HCHO adsorbed on Mo(110) precovered with 2.7 CH2CHCH2 per nm², 1.12 nm² cell by rev-vdW-DF2 -> smallest bond length between C of the adsorbate and Mo of the surface 2.31 Å, smallest bond length between H of the adsorbate and Mo of the surface 2.05 Å, smallest bond length between O of the adsorbate and Mo of the surface 2.10 Å, r_max(C–H), adsorbate-internal bonds 1.16 Å, carbon–oxygen bond length in the adsorbate 1.43 Å
gaseous RhCp(CO)(PMe3), name: carbonyl(cyclopentadienyl)(trimethylphosphine)rhodium by G0W0@ωB97X-D3(BJ)//ωB97X-D3(BJ) (remark: not checked against measurements) -> IE of occupied level 25, numbered from the top with degenerate levels merged 22.7 eV, IE of occupied level 26, numbered from the top with degenerate levels merged 24.6 eV, IE of occupied level 27, numbered from the top with degenerate levels merged 26.6 eV, IE of occupied level 28, numbered from the top with degenerate levels merged 33.1 eV
NbC (space group Fm-3m), Re on Nb's site by RPBE on r2SCAN geometries (remark: not checked against measurements; the ideal crystal is unstable in this method) -> Re impurity formation energy, referenced to bulk Re and bulk Nb 2.64 eV
Ir monomer at an A step (square microfacet) on Pt(111) by PBEsol (remark: the same calculation in r2SCAN+rVV10 missed its lab check on barriers; functionals disagree on its spin) -> E_a for hopping on the upper terrace 0.216 eV, E_a for hopping along the step foot 1.113 eV, energy barrier for an adatom at the upper step edge to hop down to the lower terrace 0.659 eV, ESB for a descending hop (descent transition state relative to terrace transition state) 0.048 eV, step-descent barrier by exchange, from the upper step edge 0.102 eV, step-edge (Ehrlich–Schwoebel) barrier for interlayer exchange, descent saddle minus terrace saddle -0.510 eV
4H-SiC(11-20) with an overlayer of SiO2, Si atom (bonded to 1 H at 1.46 Å, 2 O at 1.63 to 1.64 Å and 1 C at 1.88 Å; 1.7 Å from the defect's centre; 0.7 Å into the amorphous SiO2 from the interface) at an O vacancy (charge +2; 1.7 Å into the amorphous SiO2 from the interface) in a stack by r2SCAN ΔSCF on HSE06 geometries (remark: atoms' shifts narrowly missed their lab check; one small model of the interface; a bond of the stack has broken; the frozen core made Si's shifts 12% too large in test molecules) -> Si 2p core-level shift relative to the same atom in the defect-free structure 0.43 eV
lead monoselenide (space group Fm-3m, #225), cleavage fracture on (111) planes, complementary Se- and Pb-terminated surfaces, initial interplanar distance 1.78 Å at the cleavage plane by r2SCAN (remark: may depend on the slab's thickness) -> largest magnetic moment on any atom after complete rigid separation 0.35 Bohr magnetons
(10-10) face of bare ruthenium, ordered monolayer of the thiol C12H26S (R-SH → RS* + ½ H2, R = dodecyl), 3.49 molecules/nm², 2 per cell by rev-vdW-DF2 (remark: this kind of calculation missed its lab check; such tilts were far too large) -> average tail tilt angle from the surface normal 52.5 °
a free-standing (0001) film of 7 cation layers cut from wurtzite (P63mc) AlN, 2×2 cell, with 3 × (OH⁻ added on the positive face and H⁺ added on the negative face) per 33 Å² cell by r2SCAN+rVV10 (remark: not checked against measurements; the bare film is only metastable) -> total-energy change per pair of compensating surface charges, relative to the bare film, with H2O consumed (negative if favored) -5.670 eV
α-quartz SiO2 (space group P3221), C on O's site next to interstitial Li, net spin 2 μB at charge +1 and 1 μB at charge 0, in a metastable form at charge +1 by HISS (remark: the pair isn't bound at some charges; such values missed their lab check) -> luminescence band width at 0 K for capture of an electron by the defect with charge +1 0.76 eV, emission linewidth at 0 K for hole capture by the 0 charge state 0.74 eV
CF3 adsorbed at the bare (-111) face of monoclinic ZrO2, intact molecule, surface coverage 0.75 nm^-2 by RPBE-D3//r2SCAN+rVV10 (remark: not checked against measurements; at best metastable, as a reacted form is lower in r2SCAN+rVV10) -> electronic adsorption energy ΔE_ads, exothermic negative -1.08 eV
cubic lanthanum sesquioxide (space group Ia-3, #206), carbon substitutional on lanthanum, Wyckoff 24d, CN = 6 (O), d_avg = 2.45 Å by r2SCAN -> QTAIM charge of the C atom with the defect in the +1 charge state 2.32 e, QTAIM charge of the C atom with the defect in the -1 charge state 1.13 e
elementary step CHCC* → CH* + C2* over Al/Cu-terminated η2-CuAl(001) with lattice axes ordered b < c < a by RPBE//rev-vdW-DF2 (remark: not checked against measurements) -> reaction energy at infinite separation of the adsorbed species 0.58 eV